thermal Ir ALD on Ir(111) using (MeCp)Ir(COD) followed by O2 and then NH3, doses: 10 Pa for 2 s then 100 Pa for 10 s then 100 Pa for 10 s, with 5 s purges, cod: 1,5-cyclooctadiene; a mean-field microkinetic model on optB88-vdW//rev-vdW-DF2 (worse than guessing on published processes) (remark: this model missed its lab check; the model has no sink for the precursor's carbon, so any that stays limits growth); ALD window lower temperature limit, 50–400 °C scan: 300 °C
thermal ALD of Mo on Mo(110) from MoF5, then Si2H6, doses: 10 Pa for 2 s then 100 Pa for 10 s, with 5 s purges; a mean-field microkinetic model on RPBE//rev-vdW-DF2 (worse than guessing on published processes) (remark: this model missed its lab check; some by-products' volatility is assumed); ALD window lower temperature limit, 50–400 °C scan: 150 °C; top of the ALD temperature window over a 50 to 400 °C sweep: 400 °C
thermal ALD of Ru on Ru(0001) from Ru(dmpd)2, then O3, then H2, doses: 10 Pa for 2 s then 100 Pa for 10 s then 100 Pa for 10 s, with 5 s purges, dmpd: 2,4-dimethylpentadienyl; a mean-field microkinetic model on r2SCAN+rVV10//rev-vdW-DF2 (worse than guessing on published processes) (remark: this model missed its lab check; the model has no sink for the precursor's carbon, so any that stays limits growth); ALD window lower temperature limit, 50–400 °C scan: 250 °C
thermal ALD of Rh on Rh(111) using CpRh(C2H4)2 followed by N2H4, doses: 10 Pa for 2 s then 100 Pa for 10 s, with 5 s purges; a mean-field microkinetic model on optB88-vdW//rev-vdW-DF2 (worse than guessing on published processes) (remark: this model missed its lab check; the model has no sink for the precursor's carbon, so any that stays limits growth; near this end, the cycles swing, perhaps falsely, and their mean is taken); ALD window lower temperature limit, 50–400 °C scan: 375 °C